{"formula": "zircon-type HfSiO₄", "case": "hydrogen–boron defect pair (Hᵢ–B_Si), charge -1, spin 1/2, about C1 symmetry, nucleus: O with 1 Si at 1.65 Å and 2 Hf at 2.10 to 2.12 Å, 2.61 Å from the atom with the most spin", "xc": "r2SCAN on HSE06 geometries", "remark": "this charge is never the stable one", "CQ(¹⁷O) [MHz]": -2.30, "atomic spin population (Voronoi partitioning) [electrons]": 0.059}
{"formula": "polar orthorhombic HfO₂ (No. 29) with 3.12% of the anions replaced by N and 1.56% of the O sites vacant to balance charge", "case": "pseudomorphic to the polar phase's (001) plane biaxially strained by -2%, adopting its own minimum-energy orientation, Hf₃₂O₆₁N₂ cell", "xc": "r2SCAN+rVV10", "remark": "not checked against measurements", "shortest edge length of the pseudo-cubic unit cell [angstrom]": 4.919, "second-longest pseudocubic lattice parameter [angstrom]": 5.123, "longest pseudocubic axis [angstrom]": 5.251}